DFT results

GePtO4 (P2/m) by r2SCAN-L (remark: doubtful) -> orientationally averaged effective hole mass (harmonic average) 1.745 m0
Ba1 I6 K1 Rb1 Sr1 (R3) by PBEsol -> orientationally averaged effective hole mass (harmonic average) 0.937 m0, G<sub>H</sub> 3.54 GPa, polycrystalline Young's modulus (Hill) 9.76 GPa, elastic stiffness constant C<sub>11</sub> 20.01 GPa, elastic stiffness constant C<sub>12</sub> 13.50 GPa, elastic stiffness constant C<sub>13</sub> 11.04 GPa